1. CuK4TlO2S [P4/mmm, no. 123]: PBEsol (remark: doubtful) directional harmonic mean hole mass ⟨1/mh*⟩⁻¹ 3.883 mₑ
2. BiN2F5 [Immm, no. 71]: HSE06+D3(BJ) (remark: doubtful) directional harmonic mean hole mass ⟨1/mh*⟩⁻¹ 6.913 mₑ
3. Sn2La2S3OCl2 [Pm, no. 6]: r2SCAN directional harmonic mean hole mass ⟨1/mh*⟩⁻¹ 1.466 mₑ, G_VRH 8.10 GPa, E_VRH 20.47 GPa, Hill-averaged Poisson ratio 0.264, longitudinal acoustic velocity (polycrystalline average) 2.538 km s⁻¹
4. YLa3O4Br2I2 [I4mm, no. 107]: r²SCAN+D3(BJ)-ATM directional harmonic mean hole mass ⟨1/mh*⟩⁻¹ 0.947 mₑ, mixing energy relative to Y2O2BrI and La2O2BrI in the P4mm structure 5.298 meV/atom